Calculated properties

Q: What does transition-state theory on optB88-vdW//r²SCAN+rVV10 give for the reaction N-H* + Ru(EtCp)2 → N-Ru(EtCp)* + EtCpH (Ru(EtCp)2 = bis(ethylcyclopentadienyl)ruthenium) at a full inhibitor layer of pivalic acid (bound by tBuCOOH + NH2* → C5H9O2* + NH3; 3.4 per nm²) on amorphous Si3N4 with 4.3×10¹⁴ cm⁻² NH2 and 4.3×10¹⁴ cm⁻² NH (A = 1.16 nm², P = 10 Pa) (remark: not checked against measurements; a structure isn't fully relaxed; from a constrained structure, not a true saddle; its edge-sharing tetrahedra may be unusually reactive; one patch of a glass that a learned potential made; the slab has a lower form; with estimated vibrations)?
A: The log10[k(250 °C)/s⁻¹] for the adsorbed precursor state reacting is -80.2.

Q: What does transition-state theory on HSE06-D3(BJ)//r²SCAN+rVV10 give for the reaction [C2H3O2]* + Ru(cymene)(chd) → [C2H3O2]Ru(cymene)* + chd (Ru(cymene)(chd) = (1,3-cyclohexadiene)(p-cymene)ruthenium) at a full inhibitor layer of acetic acid (bound by AcOH + OH* → C2H3O2* + H2O; 0.7 per nm²) on methylated a-SiO2 representing SiOCH, with surface densities of 2.8 nm⁻² for Si-CH3 and 1.4 nm⁻² for OH (A = 1.45 nm², P = 10 Pa) (remark: not checked against measurements; from a constrained structure, not a true saddle; one patch of a glass that a learned potential made; the constraint may raise the top; the slab may have a lower form; the true top may be higher; with estimated vibrations)?
A: The log10[k(250 °C)/s⁻¹] for the adsorbed precursor state reacting is -20.7.

Q: What does transition-state theory on rev-vdW-DF2//r²SCAN+rVV10 give for the reaction [S]* + HfCl4 → Cl* + [S]HfCl3* at a full inhibitor layer of benzenethiol (bound by PhSH → C6H5* + S* + ½ H2; 1.9 per nm²) on bare Ru(0001) (1.57 nm² cell, gas at 10 Pa) (remark: not checked against measurements; an unconfirmed saddle; with estimated vibrations)?
A: The log10[k(250 °C)/s⁻¹] for the adsorbed precursor state reacting is 8.7.

Task: estimate the transition-state theory on rev-vdW-DF2//r²SCAN+rVV10 result for the reaction Hf(OiPr)4 → Hf(OiPr)3* + OiPr* (Hf(OiPr)4 = tetraisopropoxohafnium) at a full inhibitor layer of acetylacetone (enol) (bound by Hacac → C5H7O2* + ½ H2; 2.7 per nm²) on pristine W(110) (A = 1.48 nm², P = 10 Pa) (remark: not checked against measurements; an unconfirmed saddle; with estimated vibrations).
Answer: log10[k(250 °C)/s⁻¹] for the adsorbed precursor state reacting -18.3

Q: What does transition-state theory on HSE06-D3(BJ)//r²SCAN+rVV10 give for the reaction O-H* + MoCl5 → O-MoCl4* + HCl at a full inhibitor layer of CF3C2H4SH (bound by CF3C2H4SH + OH* → C3H4SF3* + H2O; 2.7 per nm²) on amorphous Al2O3 with 7.2 OH per 100 Å² of surface (A = 1.11 nm², P = 10 Pa) (remark: not checked against measurements; an unconfirmed saddle; one patch of a glass that a learned potential made; other bonds change too; the slab has a lower form; with estimated vibrations)?
A: The log10[k(400 °C)/s⁻¹] for the adsorbed precursor state reacting is -2.4.

Q: What does transition-state theory on rev-vdW-DF2//r²SCAN+rVV10 give for the reaction Zr(NMe2)4 → C8H23N4Zr* + H* (by C-H scission, with the H going to the surface's N; Zr(NMe2)4 = tetrakis(dimethylamido)zirconium) on clean TiN(100) surface (A = 1.16 nm², P = 10 Pa) (remark: this method missed its lab check on sticking probabilities; with estimated vibrations)?
A: The log10[k(250 °C)/s⁻¹] for the adsorbed precursor state reacting is 1.0.

Task: estimate the transition-state theory on rev-vdW-DF2//r²SCAN+rVV10 result for the reaction HfCp2Cl2 → HfC10H10Cl* + Cl* (HfCp2Cl2 = dichlorobis(cyclopentadienyl)hafnium) on amorphous Ta2O5 with 4.7 OH per 100 Å² of surface (A = 1.27 nm², P = 10 Pa) (remark: this method missed its lab check on sticking probabilities; one patch of a glass that a learned potential made; the slab has a lower form; with estimated vibrations).
Answer: log10[k(250 °C)/s⁻¹] for the adsorbed precursor state reacting 4.8

Task: estimate the transition-state theory on HSE06-D3(BJ)//r²SCAN+rVV10 result for the reaction [C6H6N]* + Hf(OtBu)4 → OtBu* + [C6H6N]Hf(OtBu)3 (Hf(OtBu)4 = tetrakis(tert-butoxo)hafnium) at a full inhibitor layer of aniline (bound by aniline + OH* → C6H6N* + H2O; 4.2 per nm²), less one molecule per cell, on amorphous HfO2 with 6.7 OH per 100 Å² of surface (A = 1.19 nm², P = 10 Pa) (remark: not checked against measurements; an unconfirmed saddle; crowded by its periodic images; one patch of a glass that a learned potential made; with estimated vibrations).
Answer: log10[k(250 °C)/s⁻¹] for the adsorbed precursor state reacting -9.4

Q: What does transition-state theory on rev-vdW-DF2//r²SCAN+rVV10 give for the reaction Si-H* + Si3H8 → Si-SiH(SiH3)2* + H2 on H-passivated Si(100)-2×1 with each dimer atom bonded to one H (A = 1.18 nm², P = 10 Pa) (remark: this method missed its lab check on sticking probabilities; with estimated vibrations)?
A: The log10[k(250 °C)/s⁻¹] for the adsorbed precursor state reacting is -7.5.